Calculated properties

formula, system, theory, remark, "ε̄_d(min) − EV of the Mo d level in the conduction band, minority spin [eV]", "lowest energy of the minority-spin Mo d-like level lying in the conduction band, measured from the valence-band maximum [eV]", top of the minority-spin Mo d level in the conduction band above the valence band edge [eV], occupation of the minority-spin Mo d state in the CB [%], localisation on Mo of the minority-spin Mo d level resonant in the conduction band [%]
MgZnO2 (Pmc21) with Mo on 12.5% of the Mg sites (2.6×10²¹ cm⁻³), "ordered alloy, periodic array of neutral dopants, at the undoped r2SCAN lattice, site symmetry 1, no spin-orbit coupling", r2SCAN, "not checked against measurements; the host is distorted throughout the cell; another form is close in energy, and other methods may prefer it", 4.68, 3.69, 6.19, 0.0, 61